compound; symmetry; case; method; remark; result
Na2Ag2Br3I; P4/mmm; -; r²SCAN+SOC; -; conduction-band effective mass 0.25 m_0
Cd2AuZn3; R-3m; -; DFT-PBEsol; -; resistivity ρ at 300 K 19.1 μΩ cm
InMnGaF6; P312; -; DFT-PBEsol; -; softest optical mode frequency at q = 0 (negative if unstable) 55.22 1/cm
silicon ditelluride (SiTe2); Ibam; +0.75% (001) biaxial strain; vdW-DF-cx; without LO-TO splitting; ω_max(Γ) 394 1/cm
TaVMoRu; P4mm; +1.5% (100) biaxial strain; r²SCAN+SOC; -; average volume per atom 15.4 A^3/atom
gadolinium orthogallate (GdGaO3); R-3c; -; DFT-HSE06; without LO-TO splitting; ω_max(Γ) 733 1/cm
Hf2SnSiO8; Cmm2; -; r²SCAN50; -; computed minimum direct energy gap 8.251 eV
TiSTe; P-6m2; -; DFT (LDA); -; net spin moment 0.00 Bohr magnetons per atom